a-InGaZnO₄ (low density, 5.24 g/cc), In atom (bonded to 5 O; 3.95 Å from the defect) at an O vacancy holding one H (charge +1; as H on metal; the missing O was bonded to 2 Ga and 1 Zn; nearest metals Ga at 1.7 Å, Zn at 1.8 Å, Ga at 2.8 Å, Zn at 3.4 Å and Ga at 3.7 Å) by LAK on r2SCAN geometries (remark: such values missed their lab check, which had only other elements; a learned potential made the glass; the structure isn't a minimum in HSE06; includes a lasting rearrangement of the glass; the sign means little, as η is near 1) -> ¹¹⁵In quadrupolar coupling constant C_Q -199 MHz